Computed values

amorphous In₂O₃–SiO₂–SnO₂ (72.4 mol% In₂O₃, 17.2 mol% SiO₂, 10.3 mol% SnO₂)
functional: r2SCAN with HSE06's shift
remark: a learned potential made the glass
n at 633 nm: 2.059

amorphous Ge9Si9S46.7Te35.3
functional: r2SCAN+D3
remark: a learned potential made the glass
theoretical Eg (without band tails): 1.48 eV

amorphous In₂O₃–SnO₂–WO₃ (55 mol% In₂O₃, 23.3 mol% SnO₂, 21.7 mol% WO₃)
functional: r2SCAN with HSE06's shift
remark: a learned potential made the glass
theoretical Tauc band gap: 2.94 eV
n at 633 nm: 2.103

amorphous Ge₁₈As₂₇Te₄₅.₁Se₉.₉ (at.%)
functional: r2SCAN+D3
remark: a learned potential made the glass
formation energy: 0.0493 eV atom⁻¹